DFT (LDA) predicts that orthorhombic NaIn2I3 [Immm] (-4.5% biaxial strain in the (010) plane) has an atomic volume of 32.6 Å^3/atom.
DFT-PBEsol predicts that Y2GeSe [R-3m] has an atomic volume of 24.0 Å^3/atom.